First-principles data

We ran r2SCAN meta-GGA on a neutral In-on-La antisite (next to 2 In and 10 La) in La7In (Fm-3m) (32-atom cell, La-rich) and found that its defect formation enthalpy ΔHf is 0.48 eV.
When a neutral Nb vacancy (site 1 of 2) in Ta2Nb4C3N3 (#164) (48-atom host supercell, chemical potentials taken from the elemental phases) is calculated with r2SCAN meta-GGA (remark: doubtful), the defect formation enthalpy ΔHf is 2.64 eV.
We ran SevenNet-0 (machine-learned potential) on neutral interstitial B in Ta4VN5 (#187) (40-atom host supercell, chemical potentials taken from the elemental phases) and found that its defect formation enthalpy ΔHf is 1.15 eV.
When a neutral Sr vacancy in Sr2Pd4Ga3Al (#115) (40-atom host supercell, chemical potentials taken from the elemental phases) is calculated with DFT (PBEsol) (remark: doubtful), the defect formation enthalpy ΔHf is 3.19 eV.
We ran mBEEF on a neutral In vacancy (site 1 of 3) in In3GaP2Sb2 (#6) (32-atom host supercell, chemical potentials taken from the elemental phases) (remark: doubtful: it includes the strain energy of another functional's geometry) and found that its defect formation enthalpy ΔHf is 1.88 eV.
We ran HSE06 hybrid DFT on a neutral Au vacancy (next to 8 Au, 1 Hf and 3 In) in HfAu6In (#12) (32-atom host supercell, chemical potentials taken from the elemental phases) (remark: doubtful: it includes the strain energy of another functional's geometry) and found that its defect formation enthalpy ΔHf is 0.41 eV.
We ran r2SCAN-L on a neutral Te vacancy in Sc6CuTe2 (P-62m) (27-atom cell, from the pure elements) (remark: doubtful: it includes the strain energy of another functional's geometry) and found that its defect formation enthalpy ΔHf is 4.23 eV.
We ran DFT (PBEsol) on a neutral Co-on-Mg antisite defect (next to 12 Co, 3 Mg and 1 Nb) in Mg3NbCo8 (#156) (36-atom host supercell, chemical potentials taken from the elemental phases) and found that its defect formation enthalpy ΔHf is 0.80 eV.
When a neutral native La interstitial in LaY2Lu3O9 (#8) (30-atom host supercell, chemical potentials taken from the elemental phases) is calculated with PET-OMat-S+D3(BJ) (machine-learned potential), the defect formation enthalpy ΔHf is 6.49 eV.
When a neutral In vacancy in La3Pt2NiIn3 (P31m) (27-atom cell, from the pure elements) is calculated with SOGGA (remark: doubtful: it includes the strain energy of another functional's geometry), the defect formation enthalpy ΔHf is 2.18 eV.
We ran HSE06 hybrid DFT on a neutral Sr vacancy in SrHfZr2N4 (#160) (32-atom host supercell, chemical potentials taken from the elemental phases) (remark: doubtful: it includes the strain energy of another functional's geometry) and found that its defect formation enthalpy ΔHf is 0.79 eV.
We ran r2SCAN meta-GGA on a neutral Ag-on-In antisite in Ni4AgIn (F-43m) (24-atom cell, from the pure elements) (remark: doubtful) and found that its defect formation enthalpy ΔHf is 0.68 eV.
When a neutral Ba vacancy in Ba2TiSnO6 (#225) (30-atom host supercell, chemical potentials taken from the elemental phases) is calculated with SCAN (remark: doubtful: it includes the strain energy of another functional's geometry), the defect formation enthalpy ΔHf is 9.95 eV.
We ran SOGGA on a neutral Se vacancy (site 1 of 5) in HfPt4Se10 (P-3m1) (45-atom cell, from the pure elements) (remark: doubtful: it includes the strain energy of another functional's geometry) and found that its defect formation enthalpy ΔHf is 2.09 eV.
We ran N12 on a neutral Mo vacancy (next to 6 Se) in Mo2Se3Te (#160) (24-atom host supercell, chemical potentials taken from the elemental phases) (remark: doubtful: it includes the strain energy of another functional's geometry) and found that its defect formation enthalpy ΔHf is 5.52 eV.
We ran DFT (PBEsol) on a neutral O interstitial in In3N2P (Cc) (36-atom cell, from the pure elements) and found that its defect formation enthalpy ΔHf is -1.12 eV.
When a neutral Zn-on-La antisite defect in LaZnPS (#166) (32-atom host supercell, chemical potentials taken from the elemental phases) is calculated with DFT (PBEsol), the defect formation enthalpy ΔHf is 4.49 eV.
We ran SevenNet-l3i5 (machine-learned potential) on a neutral F vacancy (10-fold site) in β1-K2ThF6 (27-atom host supercell, chemical potentials taken from the elemental phases) and found that its defect formation enthalpy ΔHf is 4.90 eV.
When a neutral Nb vacancy (site 4 of 5) in TaNb14Mo (P4/mmm) (32-atom cell, from the pure elements) is calculated with PET-OMAD-S (machine-learned potential), the defect formation enthalpy ΔHf is 2.51 eV.
We ran r2SCAN+rVV10 on a neutral Ru vacancy in TiRu2Al (#123) (32-atom host supercell, chemical potentials taken from the elemental phases) (remark: doubtful: it includes the strain energy of another functional's geometry) and found that its defect formation enthalpy ΔHf is 2.63 eV.
When a neutral Sn vacancy in Pd8AuSn6 (#148) (30-atom host supercell, chemical potentials taken from the elemental phases) is calculated with HSE06 hybrid DFT (remark: doubtful: it includes the strain energy of another functional's geometry), the defect formation enthalpy ΔHf is 2.36 eV.
When a neutral Sc vacancy (site 2 of 2) in Sc2GaAl2N5 (#160) (40-atom host supercell, chemical potentials taken from the elemental phases) is calculated with r2SCAN meta-GGA, the defect formation enthalpy ΔHf is 9.15 eV.
When a neutral Ga vacancy (site 4 of 4) in In3Ga4PAs6 (#1) (28-atom host supercell, chemical potentials taken from the elemental phases) is calculated with DFT (PBEsol), the defect formation enthalpy ΔHf is 3.08 eV.
We ran DFT (PBEsol) on neutral interstitial N in AgSb3 (#166) (supercell of 52 atoms, under antimony-rich conditions) and found that its defect formation enthalpy ΔHf is 1.87 eV.
When a neutral Sb vacancy (site 5 of 7) in In3Ga2Al2Sb7 (Cm) (42-atom cell, from the pure elements) is calculated with PBEsol+D3(BJ) (remark: doubtful: it includes the strain energy of another functional's geometry), the defect formation enthalpy ΔHf is 2.42 eV.
We ran AM05 on a neutral Cu vacancy in MgCu2GeSe4 (#121) (32-atom host supercell, chemical potentials taken from the elemental phases) (remark: doubtful: it includes the strain energy of another functional's geometry) and found that its defect formation enthalpy ΔHf is 0.40 eV.
We ran r2SCAN+rVV10 on a neutral Ge-on-Se antisite defect in Ge2SeTe (#160) (28-atom host supercell, chemical potentials taken from the elemental phases) (remark: doubtful) and found that its defect formation enthalpy ΔHf is 1.78 eV.
When a neutral Hg vacancy in BeHg3Te4 (#215) (32-atom host supercell, chemical potentials taken from the elemental phases) is calculated with PET-OMat-S (machine-learned potential), the defect formation enthalpy ΔHf is 1.04 eV.
When a neutral Ca vacancy in NaCaCrH6 (#216) (36-atom host supercell, chemical potentials taken from the elemental phases) is calculated with HSE06 hybrid DFT (remark: doubtful: it includes the strain energy of another functional's geometry), the defect formation enthalpy ΔHf is 7.60 eV.
We ran DFT-LDA on a neutral Pd-on-Ir antisite defect in Y3Ir2Pd (#65) (24-atom host supercell, chemical potentials taken from the elemental phases) (remark: doubtful: it includes the strain energy of another functional's geometry) and found that its defect formation enthalpy ΔHf is -0.41 eV.
We ran DFT-LDA on a neutral native Si interstitial in Zr3Ge2SiN8 (#44) (28-atom host supercell, chemical potentials taken from the elemental phases) (remark: doubtful: it includes the strain energy of another functional's geometry) and found that its defect formation enthalpy ΔHf is -1.69 eV.
When a neutral Ni-on-Co antisite (next to 4 Co, 2 Ir and 6 Ni) in IrCo6Ni5 (Cmmm) (36-atom cell, from the pure elements) is calculated with HSE06 hybrid DFT (remark: doubtful: it includes the strain energy of another functional's geometry), the defect formation enthalpy ΔHf is -0.24 eV.